{"compound": "perovskite-phase CaTiO3 with 1 magnesium and 1 tungsten co-substituted for titanium in every 8 formula units", "system": "most stable configuration found, fully relaxed, P1 symmetry, pseudocubic a ≤ b ≤ c", "method": "r2SCAN+rVV10", "remark": "not checked against measurements; includes local shifts around the defects", "mean polar displacement of Ti along a [Å]": 0.023, "mean polar displacement of Ti along b [Å]": 0.001, "mean polar displacement of Ti along c [Å]": 0.031}
{"compound": "one Cd atom on a free-standing octahedral (1T) PtS2 monolayer missing one S atom from the upper face and a nearest S atom from the lower face", "method": "HSE06+rVV10 on r2SCAN+rVV10 geometries", "remark": "the same calculation in r2SCAN+rVV10 missed its lab check; the empty opening is metastable", "binding energy (at its deepest site, against the free atom, positive if bound) [eV]": 1.61, "energy relative to the free atom (at the transition state for passing through) [eV]": -0.13, "energy relative to an adatom on the pristine sheet (at its deepest site) [eV]": -1.39, "energy relative to an adatom on the pristine sheet (at the transition state for passing through) [eV]": 0.09}
{"compound": "amorphous InGaZnO_x (In/Ga/Zn molar ratio 2/3/1)", "system": "Ga atom (bonded to 5 O; 3.73 Å from the defect) at an O vacancy holding one H (charge -1; as H on metal; the missing O was bonded to 2 In, 1 Ga and 1 Zn; nearest metals In at 1.7 Å, Zn at 2.2 Å, Ga at 2.3 Å, In at 3.1 Å and Ga at 3.4 Å)", "method": "LAK on r2SCAN geometries", "remark": "such values missed their lab check; a learned potential made the glass; it may ionize in a larger cell; metals trap two of the electrons, and in HSE06 such forms are almost never as stable as charge +1", "quadrupole coupling C_Q of ⁷¹Ga [MHz]": 12.9}
{"compound": "excess W atom dissolved in OSG (SiCOH) with 1 methyl : 3 Si", "system": "charge state 0, ground-state site in each structural model, averaged over models", "method": "r2SCAN+rVV10 on r2SCAN geometries", "remark": "not checked against measurements; the glass is a bond-switching model", "solution energy (against bulk W) [eV]": 5.30, "solution energy (against a free W atom) [eV]": -3.06}
{"compound": "bare W(110) slab", "system": "C atom (bonded to 2 H, N and C; one of 2 alike) of intact adsorbed trimethyl(pyrrolidino)silane, coverage 0.88 × 10¹⁴ cm⁻²", "method": "PBEsol ΔSCF on r2SCAN+rVV10 geometries", "remark": "not checked against measurements", "core-level C 1s binding-energy shift (relative to C bonded to 2 H, N and C in gaseous SiMe3(NC4H8), after adding the adsorbate-free surface's work function) [eV]": -0.46}
{"compound": "the Σ11 (332)[1-10] symmetric tilt grain boundary in rock-salt TiC", "method": "LAK + Landauer transport", "remark": "the same calculation in r2SCAN missed its lab check on pure metals' clean boundaries", "specific resistance [fΩ m²]": 10.9, "mean electron reflection probability [%]": 78.5, "Landauer conductance per area [×10¹⁵ S/m²]": 0.07213}
{"compound": "β-gallium oxide", "space_group": "C2/m, no. 12", "system": "O–O defect pair (O_{i}–O_{i}), Q = 0, O site with 3 nearest neighbours, C1 (near-Cs) symmetry", "method": "r2SCAN", "bond length O-O (the 2nd shortest at the defect, 80-site cell, one k-point) [Å]": 1.473, "bond length O-O (the shortest at the defect, 80-site cell, one k-point) [Å]": 1.472, "net spin moment [μB]": 0}
{"compound": "H elimination from adsorbed cyclo[CH2CH2CHCHCHCHCHCH] to cyclo[CH2CHCHCHCHCHCHCH]* and H* on the η2-CuAl(001) surface terminated by both Al and Cu (axes b < c < a)", "method": "r2SCAN+rVV10//rev-vdW-DF2", "remark": "the same calculation in rev-vdW-DF2 missed its lab check", "activation barrier from the adsorbed reactant [eV]": 1.29, "energy of the transition state relative to the gas-phase reactant [eV]": -1.52}